Computed values

formula; space group; method; result; experiment
Li2CdW2O8; #2; r²SCAN shifted to the HSE06 gap; "E_onset (direct absorption, α = 1/μm) 5.03 eV; calculated optical absorption onset relative to Eg 0.39 eV; E_onset (direct absorption, α = 10/μm) 5.31 eV; linear absorption coefficient (direct transitions, 589 nm) 0.00 per μm; ideal solar cell efficiency η (thickness L = 0.5 μm, direct absorption) 0.0 %"; -
K2TlNpBr6; #14; r²SCAN+rVV10; heat of formation -1.7 eV atom⁻¹; -
LiAgO; #139; r²SCAN shifted to the HSE06 gap; "refractive index n (λ → ∞) 2.20; high-frequency dielectric constant ε∞ 4.82; index of refraction at 589 nm 2.32; Δn(λ → ∞) 0.110; birefringence at 589 nm 0.133; E_onset (direct absorption, α = 1/μm) 3.38 eV"; -
RbCuPaTe4; #11; r²SCAN+rVV10; "Fermi-level DOS projected onto Cu 3d orbitals (per eV per Cu atom) 0.040; Fermi-level DOS projected onto Pa 6d orbitals (per eV per Pa atom) 0.041; Fermi-level DOS projected onto Pa 5f orbitals (per eV per Pa atom) 0.70; Fermi-level DOS projected onto Te 5s orbitals (per eV per Te atom) 0.004; Fermi-level DOS projected onto Te 5p orbitals (per eV per Te atom) 0.081"; -
SrMg3Rh2; #191; r²SCAN; "reflectivity at 450 nm 49 %; reflectivity at 550 nm 52 %; reflectivity at 633 nm 52 %; reflectivity at 650 nm 52 %"; -
Tl2NbBr4Cl2; #12; r²SCAN+rVV10; heat of formation -1.2 eV atom⁻¹; -
Ta3PdCu; #107; r²SCAN; "imaginary part of the dielectric constant due to interband transitions at 3 eV 22; imaginary part of the dielectric constant due to interband transitions at 5 eV 13"; -
SrCaRu; #12; r²SCAN+rVV10; "single-crystal elastic constant C44 17.1 GPa; single-crystal elastic constant C55 13.8 GPa; single-crystal elastic constant C66 9.1 GPa; single-crystal elastic constant C15 3.9 GPa; single-crystal elastic constant C25 -3.3 GPa; single-crystal elastic constant C35 -2.8 GPa"; -
Rb2MnBr5; #107; r²SCAN+U+rVV10; volume per atom 35 Å3/atom; -
SrAu3Al2; #63; r²SCAN; Fermi-level density of states g(EF) in the presence of SOC 0.37 per eV per atom; -
MgRhIr2B; #123; r²SCAN; "nearest-neighbour bond length d(Ir–B) 2.04 Å; nearest-neighbour bond length d(Rh–B) 2.04 Å; nearest-neighbour bond length d(Mg–Ir) 2.89 Å"; -
Ba3SiBr2; #71; r²SCAN+rVV10; "mean Bader atomic volume of barium 31.2 Å^3; mean Bader atomic volume of silicon 53.0 Å^3; mean Bader atomic volume of bromine 42.0 Å^3"; -
Ag4SF; #2; r²SCAN shifted to the HSE06 gap; "refractive index n (λ → ∞) 3.26; high-frequency dielectric constant ε∞ 10.6; index of refraction at 589 nm 3.45; Δn(λ → ∞) 0.410; birefringence at 589 nm 1.990; E_onset (direct absorption, α = 1/μm) 1.14 eV"; -
Sr2Bi; #139; r²SCAN+rVV10; "mean Bader charge on strontium atoms 1.21 e; mean Bader charge on bismuth atoms -2.09 e"; -
Ba5BiP2; #140; HSE; calculated VBM–CBM gap 0.1 eV; -
Na2NpF8; #139; r²SCAN+U; μ_0M_s 0.074 T; -
Y5Fe2B6; #166; r²SCAN; "ωp 1.12 eV; RMS Fermi velocity 1.51 ×10⁵ m/s; ρ·λ 64.3 ×10⁻¹⁶ Ω m²; lowest plasma frequency ωp 1.02 eV; maximum Drude plasma frequency 1.17 eV; ρλ product along the best axis 59.0 ×10⁻¹⁶ Ω m²"; -
Y6Au2TeSe3; #12; r²SCAN+rVV10; "Y 4d orbital occupancy per atom 2.1; occupied Y 4d band center relative to the Fermi level -2.98 eV; Au 5d orbital occupancy per atom 9.5; occupied Au 5d band center relative to the Fermi level -5.10 eV; Te 5s orbital occupancy per atom 1.6; occupied Te 5s band center relative to the Fermi level -12.72 eV"; -
Li4Zn2F9; #165; r²SCAN; "Zn 3d orbital occupancy per atom 9.8; occupied Zn 3d band center relative to the Fermi level -3.65 eV; F 2p orbital occupancy per atom 5.7; occupied F 2p band center relative to the Fermi level -1.96 eV"; -
Ti4VRu3; #47; r²SCAN; "log-log slope of magnetic moment versus volume 1.64; bulk modulus 194 GPa"; -
C7H7N5S; #15; r²SCAN+rVV10; volume per atom 10 Å3/atom; -
ScAu2Al2; #139; r²SCAN; Fermi-level density of states g(EF) in the presence of SOC 0.54 per eV per atom; -
Ba2ScInO6; #225; r²SCAN; "real part of the dielectric function at 633 nm -0.45; imaginary part of the dielectric constant at a wavelength of 633 nm 0.53"; -
CuMg(SO4)2; #14; r²SCAN+U; "mean Bader charge on copper atoms 1.36 e; mean Bader charge on magnesium atoms 1.79 e; mean Bader charge on sulfur atoms 4.12 e; mean Bader charge on oxygen atoms -1.42 e"; -
Au4SnSb; #216; r²SCAN; "reflectivity at 450 nm 67 %; reflectivity at 550 nm 52 %; reflectivity at 633 nm 49 %; reflectivity at 650 nm 50 %"; -
Ca3CuIn3Ge2; #189; r²SCAN; "Fermi-level DOS projected onto Ca 3d orbitals (per eV per Ca atom) 0.14; Fermi-level DOS projected onto Cu 3d orbitals (per eV per Cu atom) 0.065; Fermi-level DOS projected onto In 5s orbitals (per eV per In atom) 0.069; Fermi-level DOS projected onto In 5p orbitals (per eV per In atom) 0.17; Fermi-level DOS projected onto Ge 4s orbitals (per eV per Ge atom) 0.029; Fermi-level DOS projected onto Ge 4p orbitals (per eV per Ge atom) 0.20"; -
Sr3Zn8Ga3; #12; r²SCAN; "hyperbolic bandwidth 0.00 eV; mean ε2 over 800–2500 nm (interband only, no Drude term) 47"; -
Pd8AuGe2; #71; r²SCAN; Fermi-level density of states g(EF) in the presence of SOC 0.41 per eV per atom; -
Sc2CuGa3; #69; r²SCAN; "mean Bader atomic volume of scandium 11.7 Å^3; mean Bader atomic volume of copper 17.6 Å^3; mean Bader atomic volume of gallium 20.4 Å^3"; -
fibrous red P; P-1; r²SCAN+rVV10; "m*_DOS (electrons) 2.5 mₑ; conduction band effective density of states Nc at 300 K 9.8e+19 cm^-3; energy separation to the next conduction band 0.00 eV; effective mass (holes) 1.0 mₑ; hole density-of-states effective mass 1.4 mₑ; 300 K effective density of valence-band states NV 4.2e+19 cm^-3"; P (black phosphorus, Cmce): hole mass 0.427 m_e (single crystal, cyclotron mass, field perpendicular to ab plane, 1.3-3.2 meV, cyclotron resonance)
BaPt5Ge3; #63; r²SCAN; mean ε2 over 800–2500 nm (interband only, no Drude term) 31; -
Ca2Pt4GeSb3; #115; r²SCAN; "reflectivity at 450 nm 36 %; reflectivity at 550 nm 48 %; reflectivity at 633 nm 55 %; reflectivity at 650 nm 56 %"; -